Simulation summary

HSE06 gives a boron atom occupying a silicon lattice site next to a magnesium atom occupying a silicon lattice site in α-quartz SiO<sub>2</sub> (P3<sub>2</sub>21) (-2 charge state, S = 1/2, symmetry close to C1) a net spin magnetization summed over all B sites of -0.01 electrons, a net spin magnetization summed over all Mg sites of 0.00 electrons, a net spin magnetization summed over all O sites of 1.01 electrons and a net spin magnetization summed over all Si sites of 0.00 electrons.

HSE06 predicts that C on B's site in h-BN (P63/mmc) (at the measured lattice, charge 0, spin 1/2, about C3v symmetry) has a net spin magnetization summed over all B sites of 0.28 electrons, a net spin magnetization summed over all C sites of 0.56 electrons and a net spin magnetization summed over all N sites of 0.16 electrons.